{"formula": "amorphous InGaZnO4 of low density (4.75 g/cm³)", "case": "Zn atom (bonded to 3 O; 3.25 Å from the defect) at an O vacancy holding one H (charge +1; as H on metal; the missing O was bonded to 2 In and 1 Zn; nearest metals In at 1.7 Å, In at 2.4 Å, Ga at 3.1 Å, Zn at 3.3 Å and In at 3.6 Å)", "xc": "LAK on r2SCAN geometries", "remark": "such values missed their lab check; a learned potential made the glass", "⁶⁷Zn NQCC (C_Q) [MHz]": 57.5}